Calculated properties

Al2Ni4Sr3 in #12 was studied in r2SCAN, where its stiffness coefficient c44 equals 31.4 GPa, its stiffness coefficient c55 equals 17.0 GPa, its stiffness coefficient c66 equals 19.3 GPa, its stiffness coefficient c15 equals -8.8 GPa, its stiffness coefficient c25 equals 1.1 GPa and its stiffness coefficient c35 equals -4.4 GPa.

Ag4Sb in #87 was studied in r2SCAN, where its stiffness coefficient c11 equals 112 GPa, its stiffness coefficient c12 equals 73.4 GPa, its stiffness coefficient c13 equals 76.6 GPa, its stiffness coefficient c33 equals 109 GPa, its stiffness coefficient c44 equals 25.2 GPa and its stiffness coefficient c66 equals 13.5 GPa.

Within r2SCAN, Zn6CuMn2 in #191 is found to have a stiffness coefficient c11 of 193 GPa, a stiffness coefficient c12 of 89.0 GPa, a stiffness coefficient c13 of 42.8 GPa, a stiffness coefficient c33 of 181 GPa and a stiffness coefficient c44 of 41.2 GPa.

Ce(OH)2Cl in P21/m was studied in r2SCAN+U, where its stiffness coefficient c46 equals 1.4 GPa.

Gd2(C2O4)(HPO3)2·4H2O in #2 was studied in r2SCAN, where its stiffness coefficient c24 equals 7.9 GPa, its stiffness coefficient c25 equals 3.2 GPa, its stiffness coefficient c26 equals -13.9 GPa, its stiffness coefficient c34 equals 6.7 GPa, its stiffness coefficient c35 equals 12.9 GPa and its stiffness coefficient c36 equals -3.3 GPa.

AuRhCa2 in #123 was studied in r2SCAN, where its stiffness coefficient c11 equals 104 GPa, its stiffness coefficient c12 equals 41.9 GPa, its stiffness coefficient c13 equals 47.5 GPa, its stiffness coefficient c33 equals 94.5 GPa, its stiffness coefficient c44 equals 32.8 GPa and its stiffness coefficient c66 equals 27.5 GPa.

V4Bi6CaO20 in #2 was studied in r2SCAN, where its stiffness coefficient c44 equals 47.4 GPa, its stiffness coefficient c55 equals 37.1 GPa, its stiffness coefficient c66 equals 23.5 GPa, its stiffness coefficient c14 equals -0.7 GPa, its stiffness coefficient c15 equals -23.2 GPa and its stiffness coefficient c16 equals -1.5 GPa.

Within r2SCAN+U, BaVB2O6 in #148 is found to have a stiffness coefficient c11 of 300 GPa, a stiffness coefficient c12 of 92.4 GPa, a stiffness coefficient c13 of 70.0 GPa, a stiffness coefficient c33 of 87.3 GPa, a stiffness coefficient c44 of 23.0 GPa and a stiffness coefficient c14 of 11.0 GPa.

Within r2SCAN, PdBiSr2O6 in #14 is found to have a stiffness coefficient c11 of 205 GPa, a stiffness coefficient c12 of 119 GPa, a stiffness coefficient c13 of 103 GPa, a stiffness coefficient c22 of 202 GPa, a stiffness coefficient c23 of 86.4 GPa and a stiffness coefficient c33 of 241 GPa.

zirconium (Zr) in #194 was studied in r2SCAN, where its stiffness coefficient c11 equals 122 GPa, its stiffness coefficient c12 equals 77.9 GPa, its stiffness coefficient c13 equals 61.8 GPa, its stiffness coefficient c33 equals 159 GPa and its stiffness coefficient c44 equals 27.0 GPa.

IrTa2S6 in #12 was studied in r2SCAN+rVV10, where its stiffness coefficient c46 equals 8.4 GPa.

AgBi6O20P4 in #2 was studied in r2SCAN, where its stiffness coefficient c11 equals 133 GPa, its stiffness coefficient c12 equals 34.4 GPa, its stiffness coefficient c13 equals 46.9 GPa, its stiffness coefficient c22 equals 147 GPa, its stiffness coefficient c23 equals 49.0 GPa and its stiffness coefficient c33 equals 87.8 GPa.

MgBaSbH in #156 was studied in r2SCAN+rVV10, where its stiffness coefficient c11 equals 91.8 GPa, its stiffness coefficient c12 equals 30.4 GPa, its stiffness coefficient c13 equals 19.8 GPa, its stiffness coefficient c33 equals 41.7 GPa, its stiffness coefficient c44 equals 30.8 GPa and its stiffness coefficient c14 equals -10.0 GPa.

Sc2CuSe4 in #227 was studied in r2SCAN, where its stiffness coefficient c11 equals 93.6 GPa, its stiffness coefficient c12 equals 56.3 GPa and its stiffness coefficient c44 equals 25.8 GPa.

Ba2NbO9P2F in #4 was studied in r2SCAN, where its stiffness coefficient c46 equals -1.0 GPa.

Within r2SCAN, Al3Pt4Ca2 in #64 is found to have a stiffness coefficient c11 of 201 GPa, a stiffness coefficient c12 of 71.8 GPa, a stiffness coefficient c13 of 105 GPa, a stiffness coefficient c22 of 178 GPa, a stiffness coefficient c23 of 104 GPa and a stiffness coefficient c33 of 189 GPa.

α-samarium(III) sulfide in #62 was studied in r2SCAN, where its stiffness coefficient c11 equals 116 GPa, its stiffness coefficient c12 equals 57.6 GPa, its stiffness coefficient c13 equals 63.6 GPa, its stiffness coefficient c22 equals 159 GPa, its stiffness coefficient c23 equals 54.1 GPa and its stiffness coefficient c33 equals 126 GPa.

ZnAg2O2 in #96 was studied in r2SCAN, where its stiffness coefficient c11 equals 127 GPa, its stiffness coefficient c12 equals 77.7 GPa, its stiffness coefficient c13 equals 104 GPa, its stiffness coefficient c33 equals 169 GPa, its stiffness coefficient c44 equals 37.0 GPa and its stiffness coefficient c66 equals 23.9 GPa.

ScCu2O4 in #88 was studied in r2SCAN, where its stiffness coefficient c11 equals 298 GPa, its stiffness coefficient c12 equals 122 GPa, its stiffness coefficient c13 equals 120 GPa, its stiffness coefficient c33 equals 371 GPa, its stiffness coefficient c44 equals 70.1 GPa and its stiffness coefficient c66 equals 62.5 GPa.

Within r2SCAN, Ga5Ir6Mg in #65 is found to have a stiffness coefficient c11 of 375 GPa, a stiffness coefficient c12 of 163 GPa, a stiffness coefficient c13 of 167 GPa, a stiffness coefficient c22 of 376 GPa, a stiffness coefficient c23 of 166 GPa and a stiffness coefficient c33 of 367 GPa.

Within r2SCAN, AgTi2C in #194 is found to have a stiffness coefficient c11 of 279 GPa, a stiffness coefficient c12 of 86.2 GPa, a stiffness coefficient c13 of 59.1 GPa, a stiffness coefficient c33 of 232 GPa and a stiffness coefficient c44 of 34.7 GPa.

Zn5AuCo in #123 was studied in r2SCAN, where its stiffness coefficient c11 equals 116 GPa, its stiffness coefficient c12 equals 91.7 GPa, its stiffness coefficient c13 equals 103 GPa, its stiffness coefficient c33 equals 170 GPa, its stiffness coefficient c44 equals 62.8 GPa and its stiffness coefficient c66 equals 69.3 GPa.

LaY2In3Te6 in C2/m was studied in r2SCAN+rVV10, where its stiffness coefficient c46 equals 12.8 GPa.

Within r2SCAN, Al5Ag12Ca2 in #166 is found to have a stiffness coefficient c11 of 129 GPa, a stiffness coefficient c12 of 68.8 GPa, a stiffness coefficient c13 of 58.0 GPa, a stiffness coefficient c33 of 152 GPa, a stiffness coefficient c44 of 33.7 GPa and a stiffness coefficient c14 of 1.8 GPa.